Computed values

crystal; space group; functional; result
C8H7Co2O6P; Cc; r²SCAN+rVV10 shifted to the HSE06 gap; "refractive index along the b axis at 589 nm 1.73; refractive index at 589 nm at 22° to the c axis 1.77; refractive index n at 19° from [100] (λ = 589 nm) 1.84"
HoSeF; Pnma; r²SCAN shifted to the HSE06 gap; "a-axis refractive index at 589 nm 2.44; refractive index along the b axis at 589 nm 2.28; refractive index along the c axis at 589 nm 2.34"
Rb2Ti4H3F21; P-1; r²SCAN shifted to the HSE06 gap; "refractive index at 589 nm at 46° to the c axis 1.49; refractive index n at 20° from [100] (λ = 589 nm) 1.49; refractive index at 589 nm for light polarized at 20° to b 1.50"
Li2NiCl5; Cmcm; r²SCAN+U+rVV10 shifted to the HSE06 gap; "a-axis refractive index at 589 nm 1.87; refractive index along the b axis at 589 nm 1.91; refractive index along the c axis at 589 nm 2.03"
In(SeO4)F; C2/m; r²SCAN shifted to the HSE06 gap; "refractive index at 589 nm at 15° to the c axis 1.67; refractive index along the b axis at 589 nm 1.69; refractive index n at 43° from [100] (λ = 589 nm) 1.71"
lithium cyanide; Pnma; r²SCAN shifted to the HSE06 gap; "a-axis refractive index at 589 nm 1.51; refractive index along the b axis at 589 nm 1.39; refractive index along the c axis at 589 nm 1.49"
In3SCl7; P3m1; r²SCAN+rVV10 shifted to the HSE06 gap; "ordinary refractive index at 589 nm 1.99; refractive index along the c axis at 589 nm 1.95"
Ba4NpN5; I4; r²SCAN shifted to the HSE06 gap; "ordinary refractive index at 589 nm 2.91; refractive index along the c axis at 589 nm 2.64"